DFT results

| Crystal | Space group | Case | Method | Remark | Result | expt. |
|---|---|---|---|---|---|---|
| CoGeTe(011) surface | Pbca, No. 61 | no spin | r2SCAN+rVV10 | - | surface formation energy 1.31 J m-2 | - |
| ReRuB$_4$ | P$\bar{6}$m2, No. 187 | - | r2SCAN, with independent particles | - | imaginary part of the film's refractive index at 248 nm 2.35; index of refraction of the film at 248 nm 2.97 | - |
| Dy14MgZrSe6S18 | C2 | - | DFT-r2SCAN | 4f moments left out | magnetic moment 0.00 μB per atom | - |
| MgPo (magnesium polonide) | F$\bar{4}$3m, No. 216 | - | r2SCAN+rVV10 | - | mean atomic volume 36.4 Å3/atom | - |
| TaNb$_5$Sn$_2$ | P$\bar{4}$m2, No. 115 | spin-orbit: if heavy | Eliashberg theory (on r2SCAN's linear response, with PBEsol's spin-orbit correction) | - | superconducting T$_c$ within the isotropic approximation to Eliashberg theory 17.3 K; r2SCAN superconducting critical temperature from the anisotropic Eliashberg equations with any spin–orbit coupling (SOC) correction applied 18.0 K; electron-phonon mass enhancement parameter λ 1.51; logarithmic average phonon frequency ω$_{log}$ in r2SCAN, including any spin-orbit correction 13.1 meV; Sommerfeld constant from r2SCAN with any spin-orbit coupling correction included 57.57 mJ/(mol K²); intrinsic London penetration depth from r²SCAN, with any correction for spin-orbit coupling 95 nm | - |
| RhPtAl$_2$(221) surface | Fm$\bar{3}$m, No. 225 | - | DFT-PBEsol | - | surface formation energy 1.65 J m-2 | - |
| Ta2WRu | Fm-3m | - | DFT-r2SCAN | - | ⟨ε$_2$^inter⟩ (λ = 800–2500 nm) 40.2; average C$_{abs}$/V of a small sphere in water (λ = 700–1350 nm) 2.5 μm² per μm³; average C$_{abs}$/V of a small sphere in water (λ = 400–700 nm) 8.1 μm² per μm³ | - |
| ZnPt$_2$O$_5$ | Pnma, No. 62 | - | DFT-HSE06 | - | computed E$_g$^dir 3.32 eV; density 8.99 g/cc; energy above the convex hull of competing phases 45 meV/atom | - |
| L12 Ni$_3$Ge | Pm$\bar{3}$m, No. 221 | - | DFT-r2SCAN | - | ΔH$_f$ -0.24 eV/atom | formation enthalpy = -117 kJ/mol |
| HgAl$_2$S$_2$ | P$\bar{6}$m2, No. 187 | - | r2SCAN+rVV10 | - | mean atomic volume 23.8 Å3/atom | - |
| Rh$_6$Sn$_5$Bi | P31m, No. 157 | - | DFT-r2SCAN | - | compression modulus 144 GPa | - |
| Ga$_2$SbSe$_2$ | R$\bar{3}$m, No. 166 | - | DFT-HSE06 | - | computed E$_g$^dir 0.31 eV | - |